Simulation summary

amorphous SiO2 with 4.1 OH per square nanometre, following O-H* + MoO2Br2 → O-MoO2Br* + HBr, reaction MoO2Br* + H2 → MoHO2* + HBr, 1.45 nm² cell, gas at 10 Pa by transition-state theory on ωB97M-V//r2SCAN+rVV10 (remark: not checked against measurements; no saddle was found; one patch of a glass that a learned potential made; the reference surface relaxed to a lower form; the slab has a lower form) → base-10 logarithm of the per-site net rate in s⁻¹ at 150 °C, assuming no competing reactions -10.4, base-10 logarithm of the per-site net rate in s⁻¹ at 250 °C, assuming no competing reactions -7.8, base-10 logarithm of the per-site net rate in s⁻¹ at 350 °C, assuming no competing reactions -6.0, base-10 logarithm of the per-site net rate in s⁻¹ at 450 °C, assuming no competing reactions -4.7